Ba2 Cu2 F12 Fe1 (space group P-1) was studied in PBEsol+U, where its maximum polar LO phonon wavenumber equals 682 cm^-1. Gd3 In1 O6 (space group R-3) was studied in DFT (PBEsol), where its maximum polar LO phonon wavenumber equals 583 cm^-1.